{"compound": "H-precovered GaN(0001)", "system": "reaction H2O(g) + H* → OH* + H2(g) (exchange with a surface group; the molecule's H atom bonds to the surface group's H atom, and the rest of the molecule stays on the surface) at a surface Ga atom, H on three top atoms in four, 1.05 nm² cell", "method": "HSE06-D3(BJ)//r2SCAN+rVV10", "remark": "not checked against measurements", "reactant adsorption energy (negative if bound) [eV]": -1.34, "net reaction energy including product desorption, from separated reactants to separated products [eV]": -0.29, "E(adsorbed products) − E(separated reactants), before desorption [eV]": -0.53, "energy of desorption of the gaseous product [eV]": 0.24}
{"compound": "clean α-quartz SiO₂(0001) terminated with Si–O–Si bridges", "system": "reaction BCl3 → BCl2* + Cl* (dissociative adsorption), 1.44 nm² cell", "method": "HSE06-D3(BJ)//r2SCAN+rVV10", "remark": "not checked against measurements", "E_ads before reaction (negative = bound) [eV]": -0.42}
{"compound": "otherwise H-covered Si(110)", "system": "reaction SiH4(g) → SiH3* + H* (dissociative adsorption) at two bonded surface atoms (bare Ge and bare Ge), 1.25 nm² cell", "method": "HSE06-D3(BJ)//r2SCAN+rVV10 with a CCSD(T) cluster correction", "remark": "not checked against measurements", "reactant adsorption energy (negative if bound) [eV]": -0.33, "reaction energy from separated reactants to product [eV]": -1.82}
{"compound": "Si(100)-(2×1) with one Si–OH and one Si–H on every dimer (same-side OH ordering along the row)", "system": "reaction O-H* + AlMe3 → O-AlMe2* + CH4 (first ligand exchange), 1.18 nm² cell", "method": "r2SCAN+rVV10", "remark": "not checked against measurements", "E_ads before reaction (negative = bound) [eV]": -1.33, "reaction energy after byproduct desorption, relative to the separated reactants [eV]": -2.44, "energy of reaction ΔE_r at the most favourable site studied (reactants and products both separated) [eV]": -2.58, "energy of reaction with all products still adsorbed, relative to the isolated reactants [eV]": -2.60, "volatile by-product desorption energy [eV]": 0.16}
{"compound": "Cl-covered Ge(110)", "system": "reaction GeH4(g) + Cl* → GeH3* + HCl(g) (exchange with a surface group; the two bonds swap partners) at a surface Ge atom, 1.36 nm² cell", "method": "r2SCAN+rVV10", "remark": "not checked against measurements; includes the strain of a crowded layer", "reactant adsorption energy (negative if bound) [eV]": -0.20, "net reaction energy including product desorption, from separated reactants to separated products [eV]": -0.04}
{"compound": "clean m-HfO₂(001)", "system": "etch step SF6(g) → 2 F (each on 2 Hf) + SF4 (on 1 O) (SF6 breaking its S-F bond), 1.06 nm² cell", "method": "rev-vdW-DF2//r2SCAN+rVV10", "remark": "not checked against measurements; the surface is metastable, as it has a lower form", "reactant adsorption energy before reaction (negative means binding) [eV]": -0.24, "reaction energy relative to the separated reactants [eV]": -3.20}
{"compound": "H-covered 4H-SiC(11-20)", "system": "reaction NH2(g) + H* → NH3(g) (abstraction by a radical) at a surface Si atom, 1.07 nm² cell", "method": "RPBE//r2SCAN+rVV10", "remark": "not checked against measurements", "reactant adsorption energy (negative if bound) [eV]": 0.00, "net reaction energy including product desorption, from separated reactants to separated products [eV]": -1.06, "E(adsorbed products) − E(separated reactants), before desorption [eV]": -1.04, "energy of desorption of the gaseous product [eV]": -0.02}
{"compound": "bare β-Si3N4(0001)", "system": "reaction Si2Cl6 → SiCl3* + SiCl3* (dissociative adsorption; SiCl3 = trichlorosilyl), 1.50 nm² cell", "method": "rev-vdW-DF2//r2SCAN+rVV10", "remark": "not checked against measurements", "E_ads before reaction (negative = bound) [eV]": -3.39, "reaction energy (from the separated reactants to the product, at the best site found) [eV]": -3.35}